Calculated properties

Task: estimate the r2SCAN+SOC result for the (11$\bar{2}$0) face of PbAgLa in #186 (4.9 Å slab).
Answer: valence band maximum below the vacuum level 3.80 eV

Task: estimate the HSEsol result for a film with its surfaces parallel to the (100) planes of In$_{4}$RbI$_{5}$ (slab thickness ca. 11 Å, Miller indices {310} in the underlying cubic lattice, Li substitution at the outermost In positions).
Answer: valence band maximum below the vacuum level 5.04 eV